DFT results

Calculations on InS (space group Pnnm) (+0.5% biaxial strain in the (001) plane) with GGA-PBEsol yield an ε(0) of 18.7.
With GGA-PBEsol, we obtain for BaSrS2O8 (space group R-3) (on the lattice of BaSrSe2O8) an ε(0) of 14.3.
With GGA-PBEsol, we obtain for YLuO3 (space group Pnma) (+4.5% biaxial strain in the (001) plane) an ε(0) of 34.7.
With r2SCAN meta-GGA, we obtain for YAgO₂ (space group #194) (at a pressure of 8 GPa) an ε(0) of 9.3.
With r2SCAN meta-GGA, we obtain for ZnInGaS₃Te (space group #1) an ε(0) of 9.7.
With GGA-PBEsol, we obtain for Li₂CdSiSe₄ (space group #121) an ε(0) of 8.7.
Calculations on MgAl₂Se₄ (space group #111) with r2SCAN meta-GGA yield an ε(0) of 7.5.
With r2SCAN meta-GGA, we obtain for beta-aluminium titanate (space group #63) (ε_[010] = +1.2%, uniaxial) an ε(0) of 14.8.
With r2SCAN meta-GGA, we obtain for LaInTe₂ (space group #160) (ε_[11-20] = +2%, uniaxial) an ε(0) of 28.7.
With r2SCAN meta-GGA, we obtain for LiGaO2 (space group I-42d) an ε(0) of 6.6. As measured, LiGaO2 (Pna21) has a static permittivity of 8.5 (for longitudinal-wave transducer element).
Calculations on Ba₄Hf₃SnO₁₂ (space group #123) with r2SCAN meta-GGA yield an ε(0) of 30.5.
With GGA-PBEsol, we obtain for KRhTe2 (space group R-3m) (remark: doubtful) an ε(0) of 18.8.
With r2SCAN meta-GGA, we obtain for Y₂ScInN₄ (space group #65) (at a pressure of 4 GPa) (remark: doubtful) an ε(0) of 71.4.
Calculations on ZrNb₃O₆ (space group #148) with r2SCAN meta-GGA yield an ε(0) of 14.1.
With r2SCAN meta-GGA, we obtain for tetragonal SiS2 (space group I-42d) (+1.12% shear strain between [110] and [001]) an ε(0) of 7.1.
Calculations on K₂HgTe (space group #225) with GGA-PBEsol yield an ε(0) of 14.8.
Calculations on silver cadmium iodide (space group #111) with r2SCAN meta-GGA yield an ε(0) of 6.8.
With r2SCAN meta-GGA, we obtain for Y₂Sc₃N₅ (space group #160) an ε(0) of 12.7.
Calculations on Al₂PSb (space group #26) (ε_[001] = +1.2%, uniaxial) with GGA-PBEsol (remark: doubtful) yield an ε(0) of 12.4.
Calculations on Zn₂SnGeP₄ (space group #82) (+2.4% shear, axes [100] and [001]) with r2SCAN meta-GGA yield an ε(0) of 12.6.
With GGA-PBEsol, we obtain for K4SeSO6 (space group P3m1) (-1% biaxial strain in the (0001) plane) an ε(0) of 10.0.
With GGA-PBEsol, we obtain for beryllium telluride (space group #136) (ε_[110] = -2%, uniaxial) an ε(0) of 8.2.
Calculations on K₂CaIBr₃ (space group #8) (ε_[010] = +2%, uniaxial) with r2SCAN meta-GGA yield an ε(0) of 7.2.
With r2SCAN+D3(BJ), we obtain for FrAgCu₂Se₂ (space group #12) (biaxial ε∥ = -1%, (010) plane) an ε(0) of 6.5.
With r2SCAN+D3(BJ), we obtain for sodium hafnate (space group #15) an ε(0) of 6.6.
With GGA-PBEsol, we obtain for Na₄Be₄As₃P (space group #44) (remark: doubtful) an ε(0) of 12.2.
Calculations on Sc₂GaAl₂N₅ (space group #160) with GGA-PBEsol yield an ε(0) of 37.7.
Calculations on In2STe2 (space group Cm) with r2SCAN meta-GGA yield an ε(0) of 12.0.
Calculations on Na2SrPbCl6 (space group R3) (on the lattice of Na2SrPbBr6) with GGA-PBEsol yield an ε(0) of 13.8.
Calculations on NaInSe₂ (space group #164) (biaxial ε∥ = -1%, (0001) plane) with GGA-PBEsol (remark: doubtful) yield an ε(0) of 15.9.
Calculations on AgSbO2 (space group Pnma) with GGA-PBEsol (remark: doubtful) yield an ε(0) of 25.7.
With GGA-PBEsol, we obtain for InAl₂PAs₂ (space group #119) (remark: doubtful) an ε(0) of 12.9.